Simulation summary

- B5NP4 (Cm), -2% uniaxial strain along [010]: GFN1-xTB (tight binding) hole mass (harmonic mean over directions) 0.289 m_e, energy relative to the unstrained cell 4.705 meV/atom, uniaxial stress, positive in tension -7.296 GPa
- O6Si2Ti (C2), -1.2% uniaxial strain along [010]: DFT-PBE hole mass (harmonic mean over directions) 2.721 m_e, energy relative to the unstrained cell 0.543 meV/atom, uniaxial stress, positive in tension -0.606 GPa
- cubic perovskite O3PbSn (Pm-3m): MS2 (remark: doubtful) hole mass (harmonic mean over directions) 1.450 m_e
- CdNa2S4Sn (I-42m): DFT-PBEsol hole mass (harmonic mean over directions) 0.804 m_e
- Cu3LiO2 (R-3m): DFT-PBEsol hole mass (harmonic mean over directions) 0.497 m_e, shear modulus (Hill average) 8.63 GPa, Young's modulus (Hill average) 25.13 GPa, elastic constant C11 110.3 GPa, elastic constant C12 98.31 GPa
- TiSi3O8 (P-4m2), -1% uniaxial strain along [001]: DFT-r2SCAN hole mass (harmonic mean over directions) 1.553 m_e, energy relative to the unstrained cell 0.408 meV/atom, uniaxial stress, positive in tension -0.695 GPa
- ordered Hf0.5Zr0.5O2 (P-4m2): PW91 (remark: doubtful) hole mass (harmonic mean over directions) 1.269 m_e
- Ba3In2O6 (I4/mmm), -0.8% biaxial strain in the (100) plane: DFT-PBEsol (remark: doubtful) hole mass (harmonic mean over directions) 0.923 m_e
- TiSiO4 (C2), +2% biaxial strain in the (010) plane, other dimensions held: DFT-PBEsol (remark: doubtful) hole mass (harmonic mean over directions) 1.965 m_e
- ordered Cs0.5Rb0.5Cl (P4/mmm), +2% biaxial strain in the (001) plane: RPBE (remark: doubtful) hole mass (harmonic mean over directions) 1.832 m_e
- AlGaIn4N6 (Cm): DFT-r2SCAN hole mass (harmonic mean over directions) 0.324 m_e
- ZnGeO2 (Cmc21): DFT-PBE hole mass (harmonic mean over directions) 0.718 m_e